Cs6ZnFeO5 (Cm, no. 8) | r2SCAN+U+rVV10 | mean spins with what they induce (Fe) 4 μB
Pd2CuZn (P4/mmm) | r2SCAN | nearest neighbours (Pd–Cu) 2.60 Å | nearest neighbours (Pd–Zn) 2.60 Å
Ba3(BO3)P (P63/mmc, no. 194) | r2SCAN | distance to the next valence band 0.32 eV
La6RhBi2 (P-62m) | r2SCAN+rVV10 (remark: metallic, and in good metals electrons carry most of the heat) | bulk over shear modulus 2.16 | longitudinal sound speed 3.12 km/s | transverse sound speed 1.67 km/s | mean sound speed 1.87 km/s | Debye temperature 175 K | minimum lattice thermal conductivity 0.36 W/(m K)
Zn2MnTa2O8 (C2/c) | r2SCAN+U | electron mass (at 14° from c) 2.3 m_e | electron mass (at 14° from the normal to the bc plane) 7.2 m_e | electron mass (along b) 14 m_e
TiCrAlC (P63mc, no. 186) | r2SCAN | states at the Fermi level 0.42 per eV per atom
PbBi2RuO8 (P2/m, no. 10) | r2SCAN | computed band gap 0.00 eV
Ti5RuIr4 (P4/mmm, no. 123), 99Ru Mössbauer spectrum | r2SCAN | isomer shift against Ru metal (Ru) -0.04 mm/s | quadrupole coupling (Ru) -0.23 mm/s | field gradient Vzz (Ru) -3.02 ×10²¹ V/m² | field gradient's asymmetry (Ru) 0.00